DFT results

ωB97M-V//ωB97X-D3(BJ) predicts that the gas-phase abstraction Sn(CH3)4 + CH3 → Sn(CH2)(CH3)3 + CH4 (remark: this method missed its lab check on activation energies) has an activation enthalpy at 298 K (from separated reactants, doublet path) of 53.9 kJ/mol.

PBE0-D3(BJ)//ωB97X-D3(BJ) predicts that the gas-phase formation of In(OH)<sub>3</sub> and CH<sub>4</sub> from In(CH<sub>3</sub>)(OH)<sub>2</sub> and H<sub>2</sub>O by protonolysis (remark: the same calculation in ωB97M-V missed its lab check on activation energies) has an activation enthalpy at 298 K (from separated reactants, singlet path) of 71.9 kJ/mol.

ωB97M-V//ωB97X-D3(BJ) predicts that the gas-phase abstraction Ru(CH3)Cp(CO)2 + NH2 → Ru(CH2)Cp(CO)2 + NH3 (remark: this method missed its lab check on activation energies) has an activation enthalpy at 298 K (from separated reactants, doublet path) of 17.7 kJ/mol.

ωB97M-V//ωB97X-D3(BJ) gives the gas-phase reaction Ru(C2H5)Cp(CO)2 + SiCl(OSiH3)3 → Ru(C2H5)Cl(CO)2 + Si(OSiH3)3(cyclo[CHCHCHCHCH]) (second reactant: a molecular model of a chloride; surface modeled: silica) (remark: not checked against measurements) an activation enthalpy at 298 K (from separated reactants, singlet path) of 191.0 kJ/mol.